Within r2SCAN+rVV10, cubic Cl6 Re1 Tl2 (Fm$\bar{3}$m) is found to have a closest Re–Cl contact distance of 2.36 angstrom and a closest Tl–Cl contact distance of 3.44 angstrom.